Computed values

1. interstitial C at the asymmetric 52.2° grain boundary (3 -4 0)/(2 -11 10) (Σ75) in bcc Mo, site ranked 1 of 140 from the most stable by a learned potential, 0.67 solute atoms per nm²: r²SCAN shortest C–Mo interatomic distance 2.13 Å, carbon solute charge by Bader partitioning -1.50 e, V$_{Voronoi}$(C solute) 10.7 Å3